First-principles data

Within PBEsol, the Fᵢ⁰ defect in CGe₂Si₃ (No. 156) (24-atom cell) is found to have a max. displacement of host atoms of 1.034 angstrom.

A two-dimensional crystal of AsBrPt (No. 156) (1 layer) was studied in PBE+D3(BJ), where its mean nearest-neighbour (NN) spacing equals 2.547 angstrom, its vertical distance between the top and bottom atoms equals 3.074 angstrom and its unit-cell edge length a equals 3.590 angstrom.

A two-dimensional crystal of GeTe (No. 72) (2 layers) was studied in HSE06@PBE (remark: doubtful: the step to a band edge, which was taken from another method's bands, may not hold here), where its E_vac − E_VBM equals 4.9 eV.

The Liᵢ⁰ defect in LaNb₂O₈Y (No. 5) (24-atom cell, from the pure elements) was studied in SevenNet-0 (machine-learned potential), where its formation energy E_f equals 0.3 eV.

The (110) surface of CoPd2Ni (Pmm2) (4.3 Å film) was studied in PBEsol, where its density of electronic states g(E) within roughly 0.2 eV on either side of the Fermi level equals 1.254 states/eV per atom, its DOS spin polarization near E_F equals -69.52 % and its largest on-site spin moment equals 2.021 Bohr magnetons.

The (100) surface plane of LaNbO₈Si₂ (No. 119) (3.4 Å film) was studied in HSE06@PBE, where its EA equals 4.4 eV.

Within LDA, Pd₂S₂SeTe (No. 4) (remark: doubtful: it includes the strain energy of another functional's geometry) is found to have a PdSeS–PdTeS mixing energy (Pca21 endmembers as reference) of 11.11 meV atom⁻¹.

Within r2SCAN, Cs7KF8 (Fm-3m) is found to have a calculated E_gap of 6.1 eV.

Cd2Zn2SnGe3O12 (R3) was studied in PBEsol, where its m_e* equals 0.20 m_0.

Within PET-MAD-S 1.6 (machine-learned potential), FN₂RbW (No. 123) is found to have a B_0 of 151 GPa.

Sn3Se2S4 (P-1) was studied in PBE+D3(BJ), where its unit-cell edge length a equals 6.451 angstrom, its b-axis length equals 6.451 angstrom, its c-axis lattice parameter equals 6.959 angstrom, its crystallographic density D_x equals 5.018 g/cm^3, its mean nearest-neighbour (NN) spacing equals 2.609 angstrom and its average layer-to-layer distance equals 5.897 angstrom.

Within PBE, the V_Br⁰ defect in a sheet of Br₂Ca (36-atom cell, Br-rich) is found to have a formation energy E_f of 4.1 eV.

A two-dimensional crystal of 3R-MoSe₂ (3 layers) was studied in HSE06@PBE, where its calculated smallest direct gap equals 2.015 eV. Experimentally, bulk MoSe2 (2H, P63/mmc) has a smallest direct gap of 1.69 eV (single crystal, 77 K, A exciton series limit, E perpendicular to c, exciton absorption series).

Within rVV10, SnPbGe2Se3S (Cm) is found to have a hole eff. mass (directional harmonic avg.) of 0.641 m_0 and a SnPbGe₂Se₄–SnPbGe₂S₄ mixing energy (Pm endmembers as reference) of 11.68 meV atom⁻¹.

Within SevenNet-l3i5 (machine-learned potential), AgCdIn (Fmmm) is found to have a B_0 of 45 GPa.

Within PBEsol, the (112̄0) surface plane of N₂NbTi (No. 187) (5.8 Å film) is found to have a mean nearest-neighbour (NN) spacing of 2.032 angstrom, a z_max − z_min of the slab's atomic positions of 4.218 angstrom and a shortest interatomic distance of 1.942 angstrom.